wurtzite ZnO (P63mc), Na on Zn's site, charge -1, no free-carrier scattering, 1e20 defects/cm³
functional: PBEsol (partly with r²SCAN force constants) + T-matrix and Boltzmann transport
remark: the same calculation in r2SCAN missed its lab check on dopants that give free carriers; the defect's scattering is probably a little low
avg. phonon-defect relaxation rate 1/τ$_{def}$ (f = 1.5 THz): 1.9 ns⁻¹
avg. phonon-defect relaxation rate 1/τ$_{def}$ (f = 2 THz): 5.7 ns⁻¹
avg. phonon-defect relaxation rate 1/τ$_{def}$ (f = 3 THz): 21 ns⁻¹
avg. phonon-defect relaxation rate 1/τ$_{def}$ (f = 4 THz): 24 ns⁻¹

exit-channel complex of the gas-phase Hf(CH$_{3}$O)$_{4}$ + SiH$_{4}$ → Hf(CH$_{3}$O)$_{3}$(SiH$_{3}$) + CH$_{3}$OH silylation, S = 0
functional: PW6B95-D3(BJ)//ωB97X-D3(BJ)
remark: not checked against measurements
ΔH(298 K) relative to separated reactants: 103.6 kJ mol⁻¹

wurtzite AlN (P63mc), interstitial Al, charge -1, atom: N with 5 Al at 1.80 to 2.07 Å, 1.8 Å from the defect
functional: PBEsol ΔSCF on r²SCAN geometries
remark: such values missed their lab check
N 1s core-level binding energy shift from the defect-free crystal: -0.87 eV

CF$_{2}$O(ads) on Co(0001)
functional: RPBE//rev-vdW-DF2
remark: the same calculation in rev-vdW-DF2 missed its lab check
adsorption energy (negative values indicate binding): 0.41 eV
energy of formation from H$_{2}$O(g), CH$_{4}$(g), HF(g) and H$_{2}$(g): 3.40 eV